Computed values

barium calcium silicide Ba2CaSi6 [P-3m1, trigonal]; DFT-r2SCAN; N(E) within ~0.2 eV of EF: 0.273 states/eV per atom
ZrVSiGe [Pmm2, orthorhombic], (001) biaxial strain, ε = -2.4%; rSCAN; N(E) within ~0.2 eV of EF: 0.833 states/eV per atom